Relaxed structures from a DFT study of the Cd vacancy at the Te core of the 30° Shockley partial in CdTe (F-43m)

They can include metastable forms and reference structures, such as a clean host or a free molecule. Learned potentials proposed many of the starting structures, and made any amorphous part.

The defect in the dipole's cell (Cd287Te288, charge +1), relaxed in r2SCAN:
575
Lattice="24.8616 -22.7179 1.0841 23.4425 22.7179 -1.3517 0 0 18.5481" pbc="T T T"
Cd 33.169 11.852 -0.671
Te 30.511 10.884 -0.551
Cd 17.102 11.771 -0.559
Te 17.141 14.628 -0.553
Te 27.873 7.083 -0.459
Cd 22.489 7.997 -0.453
Cd 30.53 8.053 -0.532
Te 22.492 10.842 -0.491
Cd 25.167 11.801 -0.491
Te 25.207 14.644 -0.465
Cd 19.833 15.558 -0.471
Cd 27.88 15.612 -0.52
Cd 27.937 4.25 -0.365
Te 19.906 18.407 -0.386
Te 27.975 18.453 -0.435
Cd 22.599 19.368 -0.362
Te 30.863 -0.503 -0.124
Cd 25.475 0.464 -0.144
Cd 33.481 0.513 -0.13
Te 14.738 -0.743 -0.015
Te 20.356 -4.27 0.145
Te 28.424 -4.261 0.073
Cd 23.022 -3.316 0.059
Cd 31.104 -3.34 0.107
Te 36.631 -4.203 0.2
Cd 36.611 -7.084 0.315
Te 17.764 -8.046 0.37
Cd 15.06 -3.565 0.416
Cd 12.391 -7.139 0.596
Cd 39.344 -3.388 0.606
Te 9.718 -8.04 0.735
Te 12.365 -4.312 0.736
Cd 7.232 -3.352 0.763
Te 39.601 -0.511 0.915
Te 47.617 -0.505 0.873
Cd 44.961 0.454 0.925
Te 7.286 -0.488 1.075
Cd 4.617 0.494 1.111
Te 4.9 3.327 1.312
Cd 7.597 4.294 1.301
Cd 39.959 4.366 1.327
Te 7.656 7.132 1.421
Te 39.935 7.17 1.413
Cd 10.365 8.024 1.526
Cd 37.24 0.756 1.568
Te 13.121 3.255 1.584
Te 37.255 3.512 1.638
Cd 34.527 8.122 1.628
Te 34.524 10.939 1.644
Cd 13.079 11.81 1.631
Te 15.766 7.056 1.719
Cd 15.804 4.204 1.782
Te 31.888 7.114 1.784
Cd 18.452 7.994 1.809
Te 18.458 10.843 1.767
Te 26.505 10.858 1.83
Cd 21.143 11.781 1.823
Cd 29.172 11.824 1.776
Te 21.182 14.628 1.844
Te 29.184 14.658 1.809
Te 21.23 3.29 1.92
Cd 31.92 4.289 1.867
Te 23.849 7.067 1.872
Cd 26.52 8.021 1.86
Cd 23.865 15.584 1.856
Te 23.95 18.427 1.939
Cd 26.638 19.397 1.898
Te 29.288 3.292 1.962
Cd 23.908 4.229 1.959
Te 18.72 -0.476 2.143
Cd 21.407 0.459 2.137
Te 26.825 -0.49 2.189
Te 34.871 -0.5 2.196
Cd 13.449 0.492 2.18
Cd 29.484 0.466 2.17
Cd 24.408 -18.452 2.444
Te 24.366 -4.254 2.391
Te 32.502 -4.254 2.436
Cd 19.026 -3.292 2.448
Cd 27.042 -3.322 2.373
Te 21.73 -19.435 2.518
Te 24.482 -15.617 2.53
Cd 27.162 -14.658 2.496
Te 27.187 -11.818 2.522
Cd 29.869 -10.876 2.53
Te 29.861 -8.03 2.49
Cd 24.457 -7.09 2.491
Cd 32.546 -7.111 2.538
Cd 35.197 -3.367 2.485
Cd 19.176 -14.616 2.634
Te 35.251 -11.838 2.604
Cd 21.826 -10.863 2.581
Te 21.781 -8.029 2.564
Te 19.145 -11.793 2.69
Te 37.958 -8.041 2.65
Cd 16.437 -7.166 2.72
Te 16.412 -4.337 2.734
Cd 13.765 -10.873 2.849
Cd 40.659 -7.152 2.848
Te 13.751 -8.05 2.905
Te 40.716 -4.288 2.925
Cd 43.431 -3.374 3.019
Cd 8.41 -7.096 3.076
Cd 11.081 -3.29 3.092
Te 8.425 -4.263 3.158
Te 43.611 -0.525 3.234
Cd 40.994 0.499 3.239
Te 3.318 -0.477 3.431
Te 11.117 -0.477 3.433
Cd 8.538 0.63 3.385
Cd 0.653 0.474 3.464
Te 41.196 3.304 3.624
Te 8.934 3.412 3.654
Cd 38.588 8.106 3.739
Cd 11.687 4.266 3.813
Te 11.701 7.107 3.87
Te 35.899 7.212 3.935
Cd 35.853 4.413 3.967
Cd 14.41 7.989 4.033
Te 14.419 10.85 3.965
Cd 33.173 11.853 3.977
Te 17.216 3.301 4.136
Te 19.816 7.081 4.146
Cd 30.53 8.048 4.108
Te 22.486 10.851 4.149
Te 30.515 10.879 4.089
Cd 17.108 11.775 4.083
Cd 25.163 11.801 4.15
Te 17.144 14.63 4.085
Cd 27.86 15.607 4.137
Te 33.278 3.322 4.19
Cd 19.896 4.247 4.238
Te 27.872 7.077 4.181
Cd 22.5 8.011 4.188
Te 25.188 14.641 4.177
Cd 19.838 15.557 4.164
Te 19.911 18.407 4.248
Te 27.92 18.446 4.229
Te 25.269 3.289 4.293
Cd 27.931 4.244 4.274
Cd 22.606 19.368 4.261
Te 14.911 -0.482 4.529
Te 22.761 -0.478 4.488
Te 30.861 -0.504 4.492
Cd 17.543 0.507 4.547
Cd 25.438 0.458 4.483
Cd 33.478 0.516 4.496
Cd 28.418 -18.441 4.719
Te 28.422 -4.261 4.693
Cd 23.015 -3.304 4.704
Cd 31.102 -3.34 4.736
Te 25.731 -19.41 4.753
Cd 20.438 -18.452 4.841
Te 28.496 -15.602 4.81
Cd 31.182 -14.653 4.832
Cd 25.845 -10.878 4.839
Te 25.817 -8.038 4.802
Cd 28.495 -7.104 4.8
Te 20.343 -4.241 4.787
Te 36.633 -4.202 4.839
Te 20.483 -15.623 4.93
Cd 23.16 -14.662 4.853
Te 23.168 -11.827 4.883
Te 31.219 -11.806 4.851
Cd 33.911 -10.879 4.915
Te 33.922 -8.02 4.867
Cd 20.43 -7.078 4.877
Cd 17.804 -10.861 5.023
Cd 36.612 -7.084 4.955
Cd 14.998 -3.275 4.972
Te 17.766 -8.032 5.057
Te 15.125 -11.794 5.152
Cd 12.417 -7.134 5.246
Cd 39.347 -3.387 5.246
Te 9.736 -8.04 5.385
Te 12.397 -4.305 5.361
Cd 7.144 -3.282 5.501
Te 47.617 -0.504 5.505
Te 39.601 -0.509 5.553
Cd 44.963 0.458 5.56
Te 7.3 -0.444 5.701
Cd 4.64 0.505 5.767
Cd 12.54 0.471 5.803
Te 4.877 3.338 5.96
Cd 7.57 4.296 5.989
Cd 39.957 4.351 5.957
Te 39.936 7.155 6.033
Te 7.652 7.136 6.077
Cd 37.233 0.749 6.199
Te 12.992 3.276 6.153
Cd 10.352 8.046 6.186
Te 37.251 3.506 6.271
Cd 34.534 8.119 6.265
Te 34.536 10.935 6.283
Cd 13.079 11.813 6.275
Cd 15.729 4.12 6.399
Te 15.737 6.992 6.368
Te 31.894 7.112 6.421
Te 18.44 10.814 6.409
Cd 29.171 11.822 6.413
Te 29.188 14.657 6.449
Cd 31.926 4.289 6.502
Te 23.847 7.066 6.513
Cd 18.418 7.959 6.459
Cd 26.518 8.021 6.499
Te 26.503 10.857 6.467
Cd 21.122 11.764 6.465
Te 21.165 14.613 6.485
Cd 23.844 15.572 6.5
Te 21.242 3.284 6.577
Te 29.294 3.292 6.596
Cd 23.919 4.229 6.61
Te 23.911 18.416 6.584
Cd 26.586 19.397 6.553
Te 26.848 -0.493 6.79
Te 34.861 -0.501 6.827
Cd 21.438 0.456 6.829
Cd 29.503 0.466 6.793
Te 18.759 -0.484 6.933
Te 24.389 -4.263 7.008
Cd 27.059 -3.324 7.002
Cd 24.41 -18.452 7.077
Cd 27.161 -14.657 7.132
Te 29.855 -8.029 7.125
Cd 24.47 -7.1 7.118
Te 32.495 -4.253 7.07
Cd 35.191 -3.367 7.119
Cd 19 -3.317 7.112
Te 21.729 -19.43 7.152
Te 24.48 -15.616 7.166
Te 27.184 -11.816 7.158
Te 35.246 -11.819 7.25
Cd 21.84 -10.874 7.205
Cd 29.867 -10.875 7.167
Te 21.799 -8.043 7.173
Cd 32.542 -7.111 7.175
Cd 19.185 -14.655 7.259
Te 19.169 -11.835 7.301
Te 37.961 -8.038 7.29
Te 16.313 -4.187 7.343
Cd 16.4 -7.03 7.357
Cd 13.779 -10.873 7.485
Cd 40.663 -7.151 7.487
Te 13.761 -8.049 7.552
Te 40.723 -4.287 7.563
Cd 8.41 -7.083 7.714
Cd 43.44 -3.373 7.655
Cd 11.134 -3.332 7.721
Te 8.45 -4.252 7.81
Te 43.613 -0.523 7.869
Cd 40.995 0.501 7.877
Cd 8.657 0.502 8.027
Te 3.3 -0.48 8.062
Te 11.309 -0.509 8.116
Cd 0.642 0.477 8.101
Te 8.917 3.331 8.298
Te 41.194 3.306 8.263
Cd 38.592 8.064 8.366
Cd 11.635 4.236 8.467
Te 11.688 7.084 8.507
Cd 35.85 4.399 8.603
Te 35.896 7.197 8.572
Te 14.414 10.833 8.602
Cd 33.175 11.841 8.613
Cd 14.395 7.969 8.677
Cd 30.535 8.047 8.744
Te 30.514 10.875 8.725
Cd 17.101 11.766 8.724
Te 17.14 14.623 8.725
Te 17.137 3.205 8.774
Te 33.274 3.315 8.828
Te 19.788 7.029 8.785
Te 27.877 7.081 8.816
Cd 22.468 7.984 8.823
Te 22.471 10.828 8.785
Cd 25.146 11.788 8.785
Te 25.178 14.629 8.814
Cd 19.833 15.553 8.807
Cd 27.85 15.598 8.775
Te 25.294 3.291 8.932
Cd 19.825 4.184 8.87
Cd 27.95 4.251 8.911
Te 19.907 18.403 8.892
Te 27.905 18.436 8.859
Cd 22.601 19.366 8.919
Te 22.879 -0.496 9.106
Te 30.855 -0.505 9.13
Cd 25.533 0.465 9.109
Cd 33.474 0.509 9.134
Te 28.419 -4.261 9.334
Cd 23.048 -3.325 9.326
Te 25.721 -19.408 9.395
Cd 28.406 -18.435 9.37
Te 25.813 -8.038 9.443
Cd 28.492 -7.104 9.439
Te 20.394 -4.296 9.386
Cd 31.101 -3.342 9.375
Cd 17.541 0.449 9.351
Cd 20.439 -18.454 9.481
Te 28.49 -15.595 9.452
Cd 23.159 -14.661 9.491
Cd 31.176 -14.644 9.483
Te 23.162 -11.826 9.525
Te 31.214 -11.799 9.493
Cd 25.842 -10.879 9.479
Te 33.918 -8.014 9.506
Cd 20.456 -7.127 9.501
Te 36.631 -4.198 9.473
Te 20.481 -15.625 9.575
Cd 17.816 -10.913 9.616
Cd 33.906 -10.872 9.565
Te 17.793 -8.09 9.596
Cd 36.609 -7.079 9.59
Te 15.138 -11.84 9.768
Cd 15.083 -3.482 9.813
Cd 12.409 -7.15 9.892
Cd 39.346 -3.386 9.88
Te 9.73 -8.054 10.018
Te 12.404 -4.333 10.016
Cd 7.128 -3.294 10.146
Te 47.613 -0.506 10.145
Te 39.602 -0.509 10.19
Cd 44.96 0.456 10.199
Te 7.291 -0.459 10.323
Cd 4.642 0.509 10.378
Te 15.076 -0.684 10.497
Cd 12.407 0.457 10.599
Te 4.881 3.338 10.599
Cd 7.589 4.272 10.636
Cd 39.956 4.355 10.598
Te 7.654 7.118 10.71
Te 39.931 7.159 10.682
Cd 37.233 0.747 10.838
Te 12.97 3.257 10.786
Cd 10.355 8.026 10.833
Te 37.251 3.503 10.909
Cd 34.525 8.096 10.903
Te 34.519 10.909 10.924
Cd 13.072 11.813 10.904
Te 15.73 6.969 11.001
Te 18.442 10.806 11.044
Cd 29.166 11.818 11.046
Cd 15.716 4.086 11.071
Cd 31.925 4.28 11.143
Te 23.851 7.077 11.144
Te 31.884 7.102 11.062
Cd 18.405 7.948 11.095
Cd 26.523 8.024 11.132
Te 26.498 10.858 11.102
Cd 21.124 11.76 11.104
Te 21.172 14.61 11.124
Te 29.178 14.648 11.086
Cd 23.852 15.573 11.141
Te 21.259 3.294 11.198
Te 29.294 3.288 11.239
Cd 23.929 4.246 11.235
Te 23.935 18.418 11.23
Cd 26.62 19.393 11.205
Cd 29.509 0.462 11.441
Te 19.048 -0.546 11.531
Te 26.854 -0.491 11.458
Te 34.86 -0.503 11.465
Cd 21.658 0.495 11.453
Cd 27.056 -3.323 11.644
Cd 24.407 -18.45 11.722
Te 24.384 -4.263 11.66
Te 32.494 -4.254 11.709
Cd 19.104 -3.373 11.731
Te 21.727 -19.432 11.794
Te 24.477 -15.614 11.807
Cd 27.16 -14.658 11.777
Te 27.181 -11.816 11.8
Cd 21.828 -10.879 11.848
Cd 29.865 -10.875 11.812
Te 21.792 -8.047 11.828
Te 29.853 -8.028 11.766
Cd 24.465 -7.1 11.76
Cd 32.541 -7.113 11.819
Cd 35.19 -3.368 11.757
Cd 19.177 -14.641 11.899
Te 19.15 -11.821 11.946
Te 35.245 -11.833 11.888
Te 37.955 -8.038 11.923
Cd 16.485 -7.316 11.979
Te 16.536 -4.508 11.974
Cd 13.777 -10.969 12.102
Te 13.791 -8.159 12.138
Cd 40.657 -7.152 12.123
Te 40.715 -4.289 12.199
Cd 8.406 -7.108 12.348
Cd 43.429 -3.373 12.293
Cd 11.048 -3.247 12.298
Te 8.412 -4.285 12.446
Te 43.609 -0.524 12.507
Cd 40.992 0.501 12.515
Cd 8.672 0.503 12.624
Te 3.305 -0.48 12.684
Cd 0.644 0.476 12.736
Te 11.223 -0.537 12.932
Te 8.959 3.331 12.931
Te 41.191 3.306 12.903
Cd 38.588 8.076 13.019
Te 11.699 7.057 13.145
Cd 11.726 4.189 13.2
Cd 35.854 4.397 13.243
Te 35.896 7.195 13.213
Te 14.414 10.846 13.231
Cd 14.388 7.983 13.296
Cd 33.16 11.827 13.255
Te 14.893 -0.663 13.366
Te 17.176 3.206 13.399
Te 19.806 7.042 13.413
Cd 30.529 8.042 13.385
Te 22.485 10.839 13.424
Te 30.502 10.87 13.363
Cd 17.103 11.769 13.354
Cd 25.16 11.797 13.427
Te 17.141 14.625 13.358
Cd 19.834 15.555 13.44
Cd 27.869 15.604 13.421
Te 33.277 3.314 13.469
Cd 19.834 4.195 13.491
Te 27.871 7.081 13.455
Cd 22.482 7.995 13.46
Te 25.196 14.639 13.455
Te 19.904 18.405 13.525
Te 27.949 18.445 13.518
Cd 22.597 19.368 13.547
Te 25.285 3.293 13.569
Cd 27.942 4.251 13.55
Cd 17.507 0.369 13.724
Te 22.887 -0.492 13.816
Te 30.862 -0.504 13.778
Cd 25.54 0.47 13.786
Cd 33.48 0.508 13.776
Te 25.726 -19.409 14.034
Cd 28.414 -18.441 14.009
Te 28.42 -4.26 13.974
Cd 23.057 -3.324 13.988
Cd 31.102 -3.341 14.014
Cd 20.433 -18.45 14.118
Te 28.495 -15.601 14.093
Cd 23.153 -14.661 14.13
Cd 31.188 -14.659 14.117
Te 31.217 -11.811 14.131
Cd 25.836 -10.877 14.117
Te 25.81 -8.037 14.084
Te 33.918 -8.028 14.145
Cd 28.489 -7.102 14.077
Te 20.402 -4.29 14.085
Te 36.628 -4.203 14.111
Cd 15.049 -3.416 14.129
Te 20.474 -15.621 14.212
Te 23.158 -11.825 14.166
Cd 33.912 -10.89 14.208
Cd 20.459 -7.119 14.158
Cd 36.606 -7.084 14.227
Cd 17.818 -10.94 14.299
Te 17.81 -8.12 14.329
Te 15.126 -11.828 14.436
Te 12.459 -4.494 14.428
Cd 12.435 -7.289 14.466
Cd 39.342 -3.387 14.518
Te 9.727 -8.071 14.653
Cd 7.195 -3.342 14.84
Te 39.601 -0.51 14.829
Te 47.613 -0.504 14.78
Cd 44.959 0.461 14.834
Te 7.272 -0.471 14.935
Cd 4.61 0.499 15.012
Te 4.897 3.328 15.24
Cd 7.61 4.269 15.232
Cd 39.955 4.355 15.239
Te 39.932 7.158 15.327
Te 13.091 3.057 15.377
Te 7.668 7.111 15.352
Cd 37.235 0.747 15.482
Cd 10.386 7.992 15.473
Cd 34.533 8.108 15.541
Cd 13.074 11.807 15.54
Te 37.251 3.504 15.551
Cd 15.638 4.182 15.607
Te 15.761 7.04 15.619
Te 34.532 10.923 15.559
Te 31.891 7.109 15.699
Cd 18.442 7.978 15.722
Te 18.454 10.831 15.678
Te 26.531 10.883 15.74
Cd 21.136 11.775 15.739
Cd 29.199 11.877 15.684
Te 29.268 14.718 15.716
Te 21.236 3.291 15.834
Cd 31.927 4.286 15.78
Te 23.857 7.076 15.781
Cd 26.527 8.043 15.77
Te 21.175 14.622 15.759
Cd 23.856 15.577 15.774
Cd 26.601 19.394 15.83
Te 29.295 3.292 15.875
Cd 23.913 4.237 15.872
Te 23.925 18.421 15.86
Te 18.802 -0.529 16.094
Te 26.867 -0.492 16.118
Te 34.862 -0.502 16.108
Cd 21.461 0.472 16.076
Cd 29.519 0.468 16.089
Te 24.397 -4.267 16.314
Te 32.494 -4.254 16.347
Cd 27.067 -3.325 16.291
Te 21.724 -19.428 16.43
Cd 24.403 -18.448 16.355
Te 24.474 -15.613 16.443
Cd 27.155 -14.656 16.409
Te 27.178 -11.815 16.435
Cd 29.861 -10.873 16.44
Te 29.852 -8.027 16.401
Cd 24.47 -7.103 16.407
Cd 18.997 -3.359 16.371
Cd 35.19 -3.368 16.395
Te 12.963 -0.694 16.36
Te 35.253 -11.86 16.53
Cd 21.834 -10.876 16.494
Te 21.797 -8.046 16.483
Cd 32.539 -7.111 16.45
Te 16.335 -4.293 16.531
Cd 19.182 -14.656 16.55
Te 19.163 -11.837 16.614
Te 37.957 -8.043 16.56
Cd 16.417 -7.118 16.594
Cd 13.779 -10.9 16.769
Te 13.759 -8.081 16.829
Cd 40.658 -7.153 16.757
Te 40.716 -4.289 16.835
Cd 11.623 -3.198 16.797
Cd 43.431 -3.373 16.929
Cd 8.495 -6.949 16.97
Te 8.756 -4.112 17.046
Te 43.612 -0.524 17.143
Cd 40.995 0.502 17.153
Te 3.296 -0.479 17.331
Cd 8.128 0.744 17.28
Cd 0.636 0.479 17.374
Te 41.193 3.307 17.542
Te 9.024 3.352 17.56
Cd 11.888 4.125 17.624
Cd 38.59 8.092 17.656
Te 11.716 6.994 17.799
Cd 35.852 4.407 17.882
Te 35.899 7.206 17.852
Cd 14.393 7.977 17.922
Te 14.413 10.841 17.871
Te 17.131 3.292 17.993
Te 33.277 3.319 18.107
Cd 19.83 4.201 18.132
Te 19.81 7.049 18.051
Te 25.277 3.291 18.202
Cd 17.396 0.502 18.308
Te 22.809 -0.488 18.407
Cd 28.41 -18.44 18.636
Te 25.724 -19.407 18.666
Te 28.492 -15.601 18.722
Cd 31.177 -14.645 18.735
Te 25.815 -8.037 18.73
Cd 28.493 -7.104 18.718
Cd 20.436 -18.45 18.761
Cd 23.156 -14.658 18.77
Te 23.162 -11.823 18.811
Te 31.216 -11.801 18.759
Cd 25.84 -10.877 18.757
Cd 33.911 -10.879 18.827
Te 33.921 -8.02 18.776
Cd 20.435 -7.105 18.793
Te 20.48 -15.621 18.864
Cd 17.805 -10.873 18.918
Te 15.129 -11.81 19.078
